## TiN(100) clean surface, reaction SiH2(NHtBu)2 → SiH2(NHtBu)* + NHtBu* (dissociative adsorption), lateral cell area of 1.16 nm²
r²SCAN+rVV10 results
remark: its electronic state is in doubt; the saddle may be that of another motion
zero-point correction to the activation barrier (from the adsorbed state): -0.07 eV
zero-point correction to the transition-state energy (relative to the separated reactants): -0.01 eV

## clean GaAs(001)-c(4×4)β, reaction AsH2C(CH3)3(g) → AsHC(CH3)3* + H* (dissociative adsorption) at the two atoms of one dimer (bare As and bare As), the dimer is the middle one of its block, 1.28 nm² cell
r²SCAN+rVV10 results
zero-point correction to the activation barrier (from the adsorbed state): -0.10 eV
zero-point correction to the transition-state energy (relative to the separated reactants): -0.10 eV
zero-point correction to the adsorption energy before reaction: 0.00 eV

## fluorinated β-Ga2O3(010) with 11.6×10¹⁴ F/cm², ligand transfer F* + SiCl(CH3)3 → Cl* + SiF(CH3)3, which hands Cl to a top Ga atom (originally bonded to 3 F and 2 O), A = 1.37 nm² per surface cell
r²SCAN+rVV10 results
remark: the surface is metastable, as it has a lower form
zero-point correction to the activation barrier (from the adsorbed state): -0.01 eV
zero-point correction to the transition-state energy (relative to the separated reactants): -0.01 eV
zero-point correction to the adsorption energy before reaction: 0 eV
zero-point correction to the reaction energy (from the separated reactants to the separated products): 0.02 eV

## a-SiO2 with an areal fluorine density of 4.1×10¹⁴ cm⁻², ligand transfer F* + Ga(CH3)3 → CH3* + GaF(CH3)2, which hands CH3 to a top Si atom (originally bonded to 3 O and 1 F), A = 1.45 nm² per surface cell
r²SCAN+rVV10 results
remark: one patch of a glass that a learned potential made; the surface is metastable, as it has a lower form
zero-point correction to the activation barrier (from the adsorbed state): 0.04 eV
zero-point correction to the transition-state energy (relative to the separated reactants): 0.07 eV
zero-point correction to the adsorption energy before reaction: 0.04 eV
zero-point correction to the reaction energy (from the separated reactants to the separated products): 0.03 eV

## hydroxylated (111) surface of bixbyite-type In2O3, bearing 3.4 bridging OH groups per square nanometre, reaction O-H* + ZrCp(NMe2)3 → O-Zr(C5H5)(NMe2)2* + HNMe2 (first ligand exchange), lateral cell area of 1.78 nm²
r²SCAN+rVV10 results
zero-point correction to the activation barrier (from the adsorbed state): -0.08 eV
zero-point correction to the transition-state energy (relative to the separated reactants): -0.02 eV
zero-point correction to the adsorption energy before reaction: 0.06 eV
zero-point correction to the reaction energy (from the separated reactants to the separated products): 0.04 eV

## (0001) face of beta-Si3N4 bearing 6.0 fluorine atoms and 6.0 NH groups per square nanometer, etch step (*N)SiF3 + HF(g) + H2O(g) → *NH + H2O(g) + SiF4(g) (HF breaking the last Si-N back bond, with H2O as the proton's relay; once the site has reacted with 2 HF), 1.50 nm² slab model
r²SCAN+rVV10 results
zero-point correction to the activation barrier (from the adsorbed state): -0.02 eV
zero-point correction to the transition-state energy (relative to the separated reactants): 0.14 eV
zero-point correction to the co-adsorption energy of both molecules before reaction: 0.17 eV
zero-point correction to the reaction energy (from the separated reactants to the separated products): 0.08 eV

## Si(100)-(2×1) surface with one NH2 and one H per dimer (all NH2 on the same side of the dimer row), etch step (*Si)2(*SiH)Si(NH2) + HF(g) → (*Si)(*SiH)SiF(NH2) + *SiH (HF breaking the Si-Si back bond), 1.18 nm² slab model
r²SCAN+rVV10 results
zero-point correction to the activation barrier (from the adsorbed state): -0.17 eV
zero-point correction to the transition-state energy (relative to the separated reactants): -0.07 eV
zero-point correction to the adsorption energy before reaction: 0.1 eV
zero-point correction to the reaction energy (from the separated reactants to the product): 0.03 eV

## H-covered Ge(001)-2×1, reaction GeH3SiH3(g) + H* → SiH3* + GeH4(g) (exchange with a surface group; the molecule's Si atom gives one of its own H atoms to the leaving group, and takes the surface's) at a surface Ge atom, 2.56 nm² cell
r²SCAN+rVV10 results
zero-point correction to the activation barrier (from the adsorbed state): -0.10 eV
zero-point correction to the transition-state energy (relative to the separated reactants): -0.07 eV
zero-point correction to the adsorption energy before reaction: 0.03 eV
zero-point correction to the reaction energy (from the separated reactants to the separated products): -0.01 eV